r2SCAN+U predicts that CaZnFe(AsO4)2(O2) in #2 has a quadrupole coupling size (As) of 73.5 MHz and a highest NQR line (As) of 40.8 MHz.

r2SCAN gives LuBi2O4Cl in P4/mmm a quadrupole coupling size (Bi) of 279 MHz, a highest NQR line (Bi) of 46.5 MHz, a field gradient Vzz (O) of 5.87 ×10²¹ V/m², a field gradient's asymmetry (O) of 0.98, a quadrupole coupling size (O) of 3.64 MHz and a highest NQR line (O) of 0.965 MHz.